Simulation summary

With r2SCAN+rVV10, we obtain for the reaction SiMe2(nOct)(NMe2) → SiC11H26N* + CH3* (SiMe2(nOct)(NMe2) = (dimethylamino)dimethyl(octyl)silane) on bare W(110) (1.48 nm² cell) (remark: crowded by its periodic images) a Bader charge of the reacting W atom at the transition state of 0.10 e, a Bader charge of the reacting Si atom at the transition state of 2.40 e and a Bader charge of the reacting C atom at the transition state of -0.70 e.